[DFT-HSE06] CaNi4Sb2 (calcium nickel antimonide) (P42/mnm), (100)-oriented surface, 11.3 Å film (remark: doubtful: it includes the strain energy of another functional's geometry): surface energy σ = 0.83 J/m^2
[BEEF-vdW] intermetallic Ni2AuCu (I-4m2), (100)-oriented surface, 7.3 Å film (remark: doubtful: it includes the strain energy of another functional's geometry): surface energy σ = 1.51 J/m^2
[DFT-PBEsol] LaCoO3 (lanthanum cobalt oxide) (Pnma), (001)-oriented surface, 10.8 Å film (remark: doubtful): surface energy σ = 1.23 J/m^2
[MS1] RbBeI3 (rubidium beryllium iodide) (C2/m), (001)-oriented surface, 18.0 Å film (remark: doubtful: it includes the strain energy of another functional's geometry): surface energy σ = 0.04 J/m^2